[DFT-r2SCAN] near-interface N dangling bond with mixed back bonds (two Si, one Ga) for Si3N4 on polar-oriented GaN, 1.1 Å into the amorphous Si3N4 from interface 1, the Ga face, (0001), of GaN against Si3N4, total charge +1, reaction: N-H + H on an anion → bare N + H2 (remark: one path at one site in one model; not checked against measurements): E_IS relative to isolated DB⁰ + H2(g) + h⁺ at the GaN VBM = -2.65 eV